First-principles data

r²SCAN gives Ga4GeSb2Se (space group I-4) a volumetric mass density of 5.33 g/cm³, a formation energy ΔEcp relative to the most competing phases of 18 meV atom⁻¹ and a cohesive energy per atom of 3.13 eV atom⁻¹.
HSE06, with r²SCAN's spin-orbit correction gives HgAu3I3 (space group C2/m) a computed absorber energy bandgap (Eg) in the photodiode of 0.87 eV.
QSGW with the vertex predicts that TiNbSbO6 (space group P-1, No. 2) has a bandgap Eg (QSGW + vertex) of 4.21 eV and a lowest direct QP bandgap (QSGW incl. vertex correction) of 4.21 eV.
r²SCAN gives WAl (space group P4/nmm, No. 129) an incompressibility of 199 GPa.
strained cells' stresses (r²SCAN+rVV10) predicts that Cd4ZnTe5 (space group R3m, No. 160) has a longitudinal elastic modulus (AMSET input) of 63 GPa.
r²SCAN+U, for one domain at 0 K predicts that Li2Al2CrSbO8 (space group Cm, No. 8) has an absolute c-axis piezoelectric strain coefficient d33 of 0.6 pC/N.
r²SCAN gives a (310) slab of A15 Zr3Sn (space group Pm-3n, No. 223) a work function of 3.7 eV.
r²SCAN0 predicts that BaDy2O4 (space group Pnma) has an ion-clamped dielectric constant of 3.71, a lowest zone-centre optical mode frequency of 52 1/cm and a highest Γ-point phonon frequency including LO–TO splitting of 599 1/cm.
r²SCAN+rVV10 gives LaNdSe3 (space group Pnma, No. 62) (remark: 4f moments left out) a magnetic moment per atom of 0.0 μB per atom.
HSE06 predicts that HfW2O8 (space group C2/m) has a computed direct band gap of 5.08 eV and a computed E_gap with SO coupling of 4.95 eV.
r²SCAN0 gives yttrium monoaluminate (space group Pnma, No. 62) a computed bandgap energy of 8.6 eV.
r²SCAN predicts that a (11-26) slab of MoAl5 (space group R-3c, No. 167) has a surface energy per unit area of 1.6 J/m^2.
r²SCAN+U+rVV10 predicts that FeBrCl2 (space group C2/c, No. 15) has a volumetric mass density of 3.23 g/cm³ and a formation energy ΔEcp relative to the most competing phases of 69 meV atom⁻¹.
r²SCAN predicts that Y4GeS3 (space group I4/mmm) has an average volume per atom of 22 Å^3/atom.
MPB, on r²SCAN with the gap of HSE06 predicts that SrLaInO4 (space group Pca21, No. 29) has a minimum pitch between two waveguides at 450 nm of 829 nm.
HSE06 predicts that GaSi2As (space group I-42d, No. 122) has a computed direct band gap of 1.20 eV.
AMSET without the carriers' screening of phonons (r²SCAN's bands fitted to HSE06's, with spin-orbit coupling) predicts that CdBeTe2 (space group I-42d, No. 122) has a hole mobility at 600 K (AMSET) of 29 cm²/(V s), a (S²σ)_max for hole doping (AMSET, T = 600 K) of 12.8 μW/(cm K²), an AMSET thermopower at 600 K for 10¹⁹ cm⁻³ hole doping of 369 uV/K, a maximum p-type thermoelectric figure of merit at 600 K (assumed κL) of 0.51, an AMSET hole mobility along the second-best axis at 600 K of 28 cm²/(V s) and a Fröhlich scattering rate for holes in the pristine material at 600 K of 108.9 per ps.
r²SCAN+U predicts that PdV2O6 (space group P-1) has an average volume per atom of 11 Å^3/atom.
r²SCAN gives Na3Cu2GaO6 (space group C2/m, No. 12) a volumetric mass density of 4.63 g/cm³, a formation energy ΔEcp relative to the most competing phases of 55 meV atom⁻¹ and a cohesive energy per atom of 3.98 eV atom⁻¹.
r²SCAN predicts that TmNiGe (space group Pnma, No. 62) has a ΔEf of -0.9 eV atom⁻¹.
r²SCAN gives the (210) surface of TiIrGe (space group Pnma) a work function of 4.6 eV.
PBEsol predicts that Mg3PtAl3Ge2 (space group P-62m, No. 189) has a ΔEf of -0.5 eV atom⁻¹.
RPBE gives NiAs-type scandium monotelluride (compare: elements) a RPBE equilibrium volume of 26.57 Å^3/atom and a RPBE formation energy of -1.121 eV atom⁻¹.
r²SCAN gives a (001) slab of ScMn4Al8 (space group I4/mmm, No. 139) a surface energy per unit area of 1.7 J/m^2.